At the HSE06 ΔSCF on r2SCAN+rVV10 geometries level, a Cr atom (in C5CrO5; bonded to 5 C, and to O of the surface) of the adsorbed product of the step Cr(CO)6 → Cr(CO)5* + CO on hydroxylated m-HfO2(-111) with terminal and bridging OH coverages of 2.3 and 2.3 nm⁻² (adsorbed at a surface density of 0.76 × 10¹⁴ per cm²) (remark: not checked against measurements; the product may have lower forms; less sure for a transition metal in a compound) shows a Cr 2p3/2 binding energy shift relative to Cr bonded to 6 C in gas-phase Cr(CO)6 of -1.26 eV.